DFT results

vdW-DF3-opt2 gives TiN a calculated density of 5.46 g/cm³, an energy above the convex hull of competing phases of -77 meV/atom and a N(EF) of 0.42 per eV per atom. Experimentally, it has a density of 5.4 g/cm³ (cubic (fcc)).